1. ScPb2NbO6 (Pmm2): MACE-MPA-0 (machine-learned potential) V/N 14 Å³ per atom
2. CdMg2O4Zn (No. 156): PBEsol V/N 13 Å³ per atom